Simulation summary

Hf3VAlSi3 (space group No. 6)
functional: DFT (PBEsol)
volume: 16.2 Å³/atom

ZrV2H4 (space group No. 88)
functional: DFT (PBE)
volume: 8.4 Å³/atom

Sr2NbTiO6 (space group No. 123)
functional: r2SCAN meta-GGA
volume: 12.6 Å³/atom

CoAl4 (space group No. 87)
functional: EAM (force field)
volume: 15.5 Å³/atom

Au2PbSnO4 (space group No. 164), at 2.5 GPa
functional: DFT (PBE)
volume: 17.1 Å³/atom

CdZn5S6 (space group No. 160)
functional: MACE-MPA-0 (machine-learned potential)
volume: 21.1 Å³/atom

YSc3InN5 (space group No. 44), at 5 GPa
functional: DFT (PBEsol)
volume: 11.8 Å³/atom

PdCu5 (space group No. 12), -0.8% biaxial strain in the (010) plane
functional: DFT (PBE)
volume: 12.6 Å³/atom